Calculated properties

At the DFT-r2SCAN level, CaSeO3 (P21/c) (+1.5% biaxial strain in the (010) plane) shows a longest O–neighbour distance in the first coordination sphere of 1.725 Å and a lattice strain Δd/d_0 of the (010) planes of -0.647 %.